gas-phase dissociative ionization e⁻ + IrCp(CO)2 → Ir(CO)2 + Cp⁺ + 2 e⁻ by PBE0-D3(BJ)//ωB97X-D3(BJ) (remark: not checked against measurements) => thermodynamic threshold (T = 0 K) 12.37 eV
the gas-phase dissociative electron attachment e⁻ + Si(OMe)2(OiPr) → Si(OMe)(OiPr) + OCH3⁻ by r²SCAN-D4//ωB97X-D3(BJ) (remark: not checked against measurements) => thermodynamic threshold (T = 0 K) 1.50 eV
appearance of Cl⁺ from gaseous Zn(GeH₃)Cl under electron impact (co-products: Zn(GeH₃) + 2 e⁻) by PBE0-D3(BJ)//ωB97X-D3(BJ) (remark: not checked against measurements) => thermodynamic threshold (T = 0 K) 17.44 eV
electron-impact ion-pair formation from gas-phase Ru(CO)₄(PF₃) producing Ru(CO)₃(PF₃)⁻ and CO⁺ by r²SCAN-D4//ωB97X-D3(BJ) (remark: not checked against measurements) => thermodynamic threshold (T = 0 K) 13.15 eV
gas-phase dissociative electron attachment e⁻ + GeMe3(NHMe) → GeMe3 + NHMe⁻ by r²SCAN-D4//ωB97X-D3(BJ) (remark: not checked against measurements) => thermodynamic threshold (T = 0 K) 2.96 eV
gas-phase dissociative electron attachment e⁻ + GeMe(OH)2 → Ge(OH)2⁻ + CH3 by PBE0-D3(BJ)//ωB97X-D3(BJ) (remark: not checked against measurements) => thermodynamic threshold (T = 0 K) 0.92 eV
gas-phase dissociative ionization e⁻ + HfCp2Cl2 → HfCp2Cl + Cl⁺ + 2 e⁻ by ωB97M-V//ωB97X-D3(BJ) (remark: not checked against measurements) => thermodynamic threshold (T = 0 K) 17.65 eV
gas-phase dissociative ionization e⁻ + AlH3(NCMe) → AlH3 + MeCN⁺ + 2 e⁻, NCMe: acetonitrile by r²SCAN-D4//ωB97X-D3(BJ) (remark: not checked against measurements) => thermodynamic threshold (T = 0 K) 12.64 eV
gas-phase ion-pair formation e⁻ + HfCpCl → HfCl⁺ + Cp⁻ + e⁻ by ωB97M-V//ωB97X-D3(BJ) (remark: not checked against measurements; a ground state's spin is unsure; spin-contaminated) => thermodynamic threshold (T = 0 K) 9.83 eV
gas-phase dissociative electron attachment e⁻ + GaH(OMe)2 → GaH(OMe)⁻ + OCH3 by ωB97M-V//ωB97X-D3(BJ) (remark: not checked against measurements) => thermodynamic threshold (T = 0 K) 2.25 eV
dipolar dissociation (DD) channel e⁻ + IrClBr → Br⁻ + [IrCl]⁺ + e⁻ (gas phase) by r²SCAN-D4//ωB97X-D3(BJ) (remark: not checked against measurements) => thermodynamic threshold (T = 0 K) 9.41 eV
gas-phase electron-impact dissociative ionization e + WH₂Cl₃ → WH₂Cl₂⁺ + Cl + 2e by r²SCAN-D4//ωB97X-D3(BJ) (remark: not checked against measurements; a structure keeps a stray imaginary mode) => thermodynamic threshold (T = 0 K) 11.80 eV
the gas-phase dissociative electron attachment e⁻ + Mo(iPrCp)2H2 → Mo(iPrCp)2H + H⁻ by ωB97M-V//ωB97X-D3(BJ) (remark: not checked against measurements) => thermodynamic threshold (T = 0 K) 2.01 eV
the gas-phase dissociative ionization e⁻ + SiMe2(NMe2) → SiMe2 + NMe2⁺ + 2 e⁻ by B2GP-PLYP-D3(BJ)//ωB97X-D3(BJ) (remark: not checked against measurements; a ground state's spin is unsure; the ion is taken intact, though it has a lower isomer) => thermodynamic threshold (T = 0 K) 11.77 eV
gas-phase dissociative ionization e⁻ + Ir(Me-amd)2 → Ir(Me-amd)⁺ + Me-amd + 2 e⁻, Me-amd: N,N'-dimethylacetamidinato by ωB97M-V//ωB97X-D3(BJ) (remark: not checked against measurements) => thermodynamic threshold (T = 0 K) 11.01 eV
the gas-phase dissociative ionization e⁻ + FeCl(CO)2 → Fe(CO)2⁺ + Cl + 2 e⁻ by r²SCAN-D4//ωB97X-D3(BJ) (remark: not checked against measurements; a ground state's spin is unsure) => thermodynamic threshold (T = 0 K) 11.01 eV
gas-phase dissociative ionization e⁻ + AsCl2(OtBu) → AsCl(OtBu)⁺ + Cl + 2 e⁻ by PBE0-D3(BJ)//ωB97X-D3(BJ) (remark: not checked against measurements) => thermodynamic threshold (T = 0 K) 10.75 eV
the gas-phase dissociative ionization e⁻ + C2F2 → C2F⁺ + F + 2 e⁻, parent molecule: difluoroacetylene by B2GP-PLYP-D3(BJ)//ωB97X-D3(BJ) (remark: this method's mean absolute error is over its lab check's limit) => thermodynamic threshold (T = 0 K) 16.58 eV
gas-phase formation of the bare As⁺ ion via e⁻ + As(SiH₃) → As⁺ + SiH₃ + 2e⁻ by B2GP-PLYP-D3(BJ)//ωB97X-D3(BJ) (remark: not checked against measurements; an atom's spin-orbit lowering may be too small) => thermodynamic threshold (T = 0 K) 12.09 eV
gas-phase ion-pair formation e⁻ + Se(iPr)Cl → Se(iPr)⁺ + Cl⁻ + e⁻ by ωB97M-V//ωB97X-D3(BJ) (remark: not checked against measurements) => thermodynamic threshold (T = 0 K) 7.65 eV
NH₂CH₂CH₂NH⁻ formation by electron attachment to gas-phase H₂NCH₂CH₂NH₂ with loss of a neutral hydrogen atom, parent molecule: ethylenediamine by CCSD(T)//ωB97X-D3(BJ) (remark: not checked against measurements) => thermodynamic threshold (T = 0 K) 3.35 eV
the gas-phase dissociative electron attachment e⁻ + ZnI2 → ZnI⁻ + I by PBE0-D3(BJ)//ωB97X-D3(BJ) (remark: not checked against measurements) => thermodynamic threshold (T = 0 K) 0.94 eV
gas-phase ion-pair formation e⁻ + Si(nBu)Cl3 → SiCl3⁻ + nBu⁺ (rearranged) + e⁻ by r²SCAN-D4//ωB97X-D3(BJ) (remark: not checked against measurements) => thermodynamic threshold (T = 0 K) 7.96 eV
gas-phase dissociative ionization e⁻ + MoCp2(NH2) → MoCp(NH2) + Cp⁺ + 2 e⁻ by ωB97M-V//ωB97X-D3(BJ) (remark: not checked against measurements) => thermodynamic threshold (T = 0 K) 11.83 eV
gas-phase ion-pair formation e⁻ + TiCl(OEt) → Ti(OEt)⁺ + Cl⁻ + e⁻ by r²SCAN-D4//ωB97X-D3(BJ) (remark: not checked against measurements) => thermodynamic threshold (T = 0 K) 7.69 eV
electron-impact ion-pair formation from gas-phase CF₃CHFCF₃ producing CF₃CHF⁻ and CF₃⁺, parent molecule: 1,1,1,2,3,3,3-heptafluoropropane by ωB97M-V//ωB97X-D3(BJ) (remark: not checked against measurements) => thermodynamic threshold (T = 0 K) 11.40 eV
gas-phase ion-pair formation e⁻ + HfMeF2 → HfF2⁺ + CH3⁻ + e⁻ by CCSD(T)//ωB97X-D3(BJ) (remark: not checked against measurements) => thermodynamic threshold (T = 0 K) 10.62 eV
the gas-phase ion-pair formation e⁻ + AlFCl2 → AlFCl⁺ + Cl⁻ + e⁻ by CCSD(T)//ωB97X-D3(BJ) (remark: not checked against measurements) => thermodynamic threshold (T = 0 K) 9.65 eV
the gas-phase ion-pair formation e⁻ + Ir(MeCp)(cod) → Ir(cod)⁺ + MeCp⁻ + e⁻, cod: 1,5-cyclooctadiene by ωB97M-V//ωB97X-D3(BJ) (remark: not checked against measurements) => thermodynamic threshold (T = 0 K) 9.30 eV
ionizing electron–GaF₂(NH₂) collision producing GaF₂ + NH₂⁺ + 2e in the gas phase by B2GP-PLYP-D3(BJ)//ωB97X-D3(BJ) (remark: not checked against measurements) => thermodynamic threshold (T = 0 K) 14.80 eV
gas-phase dissociative electron attachment e⁻ + ScH(OMe)2 → Sc(OMe)2 + H⁻ by ωB97M-V//ωB97X-D3(BJ) (remark: not checked against measurements) => thermodynamic threshold (T = 0 K) 2.36 eV
the gas-phase dissociative ionization e⁻ + AlCl(OH2) → Al(OH2) + Cl⁺ + 2 e⁻ by CCSD(T)//ωB97X-D3(BJ) (remark: not checked against measurements; a structure keeps a stray imaginary mode) => thermodynamic threshold (T = 0 K) 18.03 eV